Calculated properties

When Ta3Nb2VN6 (P3) (+2.4% biaxial strain in the (0001) plane) is calculated with r²SCAN, the cell volume per atom is 11.5 Å^3/atom.
We ran GGA-PBE on HfVO4 (P-421m, #113) and found that its ΔH_f is -2.90 eV per atom.